First-principles data

We ran DFT (PBEsol) on SrPb3S4 [R-3m] (+1% uniaxial strain along [1-100], other dimensions held) and found that its wavenumber of the lowest-lying optical phonon at the Brillouin zone centre (negative if imaginary) is 35.53 1/cm.
When L10 TiAl is calculated with MS1, the cell volume per atom is 16.2 Å3/atom.
We ran r2SCAN meta-GGA on Cu3Au-type VIr<sub>3</sub> (+1.5% [001] uniaxial strain) and found that its crystal density is 18.73 g/cm^3, its mean nearest-neighbour distance is 2.682 Å, its minimum first-shell distance around Ir is 2.682 Å, its maximum distance from Ir to its first-shell neighbors is 2.708 Å and its average lateral strain is -0.430 %.
When In<sub>2</sub>Ga<sub>2</sub>Sb<sub>3</sub>As [No. 156] is calculated with r2SCAN meta-GGA, the cell volume per atom is 30.5 Å3/atom.